{"compound": "VPO4·H2O", "space_group": "C2/c, monoclinic", "method": "r²SCAN", "D_calc [g/cm3]": 3.12, "cohesive energy E_c [eV atom⁻¹]": 5.07}
{"compound": "SrMnGe", "space_group": "P4/nmm, tetragonal", "method": "r²SCAN", "D_calc [g/cm3]": 4.94, "cohesive energy E_c [eV atom⁻¹]": 3.54}
{"compound": "Cs2ZnBrF3", "space_group": "Pnma", "method": "r2SCAN+rVV10", "D_calc [g/cm3]": 4.42, "decomposition energy (negative if stable) [meV/atom]": 75, "cohesive energy E_c [eV atom⁻¹]": 3.60}
{"compound": "FeO(OH)", "space_group": "I212121", "method": "r2SCAN+U", "D_calc [g/cm3]": 2.44, "decomposition energy (negative if stable) [meV/atom]": 190, "observed": "FeO(OH) (goethite (α), Pnma): density 4.28 g/cm³"}
{"compound": "N2S3O2", "space_group": "C2/c, monoclinic", "method": "r2SCAN+D4", "D_calc [g/cm3]": 2.12, "decomposition energy (negative if stable) [meV/atom]": 317}
{"compound": "MnFeCl4", "space_group": "P2_12_12, orthorhombic", "method": "r²SCAN", "D_calc [g/cm3]": 3.28, "decomposition energy (negative if stable) [meV/atom]": 13, "cohesive energy E_c [eV atom⁻¹]": 3.52}
{"compound": "CrAsO4", "space_group": "I4_1md, tetragonal", "method": "r²SCAN", "D_calc [g/cm3]": 5.52, "cohesive energy E_c [eV atom⁻¹]": 4.72}
{"compound": "Li3Ge", "space_group": "P-6m2, hexagonal", "method": "GGA-PBE", "D_calc [g/cm3]": 2.51, "cohesive energy E_c [eV atom⁻¹]": 2.48, "electronic density of states at the Fermi level N(E_F) [per eV per atom]": 0.19}
{"compound": "Ta6Ni5B4", "space_group": "Immm", "method": "GGA-PBE", "D_calc [g/cm3]": 12.97, "decomposition energy (negative if stable) [meV/atom]": 66, "cohesive energy E_c [eV atom⁻¹]": 7.05, "electronic density of states at the Fermi level N(E_F) [per eV per atom]": 0.55}
{"compound": "InBr", "space_group": "Pnma, orthorhombic", "method": "GGA-PBE", "D_calc [g/cm3]": 4.72, "decomposition energy (negative if stable) [meV/atom]": 2, "cohesive energy E_c [eV atom⁻¹]": 2.53, "observed": "InBr (orthorhombic, Cmcm): density 4.96 g/cm³ (298 K)"}
{"compound": "ordered CuGa0.5Al0.5Se2", "space_group": "Pc, monoclinic", "method": "r²SCAN", "D_calc [g/cm3]": 5.16, "decomposition energy (negative if stable) [meV/atom]": 1, "cohesive energy E_c [eV atom⁻¹]": 3.70}
{"compound": "Cs3LaF6", "space_group": "P2_1/c, monoclinic", "method": "r²SCAN", "D_calc [g/cm3]": 4.25, "decomposition energy (negative if stable) [meV/atom]": 24, "cohesive energy E_c [eV atom⁻¹]": 4.64}
{"compound": "Tl4Ti3F13", "space_group": "P1", "method": "r2SCAN+U", "D_calc [g/cm3]": 5.89, "decomposition energy (negative if stable) [meV/atom]": 33}
{"compound": "AgTaCl7", "space_group": "C2/m", "method": "r2SCAN+rVV10", "D_calc [g/cm3]": 3.65, "decomposition energy (negative if stable) [meV/atom]": 27, "cohesive energy E_c [eV atom⁻¹]": 3.57}
{"compound": "LiBeBN2", "space_group": "I-4m2, tetragonal", "method": "r²SCAN", "D_calc [g/cm3]": 2.12, "decomposition energy (negative if stable) [meV/atom]": 446, "cohesive energy E_c [eV atom⁻¹]": 4.94}
{"compound": "Nb2Ni7Si5", "space_group": "I4/mmm, tetragonal", "method": "r²SCAN", "D_calc [g/cm3]": 7.23, "cohesive energy E_c [eV atom⁻¹]": 5.45, "electronic density of states at the Fermi level N(E_F) [per eV per atom]": 0.56}